{"formula": "Ni6ZrSi4", "sg": "P-6m2", "xc": "PBEsol", "remark": "without LO-TO splitting", "highest zone-center phonon [cm-1]": 432}